Calculated properties

Formula	System	Method	Remark	Result
ferroelectric orthorhombic HfO2	titanium-magnesium pair (Ti_{Hf}–Mg_{Hf}), charge -1, spin 1/2, about C1 symmetry, nucleus: Hf with 7 O at 2.03 to 2.27 Å, 2.24 Å from the atom with the most spin	DD-PBE0 on HSE06 geometries	this charge is never the stable one; the electron may be partly the host's own	∫(ρ↑ − ρ↓) dV over the atom's Voronoi cell -0.011 electrons
4H-SiC	gallium-carbon pair (Ga_{Si}–C_{Si}), 4H polytype, charge 0, spin 1/2, on the hexagonal site of Si and the quasi-cubic site of Si, about Cs symmetry, nucleus: Si with 4 C at 1.87 to 1.93 Å, 1.93 Å from the atom with the most spin, mean of 2 alike	HSE06	-	∫(ρ↑ − ρ↓) dV over the atom's Voronoi cell 0.005 electrons; s contribution to the site's PAW-sphere spin magnetisation -0.003 electrons; atomic p spin population ρ_p (PAW sphere) -0.003 electrons; integrated d spin density inside the atomic PAW sphere 0.009 electrons